First-principles data

According to HSE06, GaSbO4 [F-43m] (remark: doubtful) has a harmonic average of the effective mass of holes over crystal directions of 2.530 m_0. At the HSE06 level, ordered K₁.₅Na₁.₅H₂F [Cm] shows a harmonic average of the effective mass of holes over crystal directions of 4.907 m_0.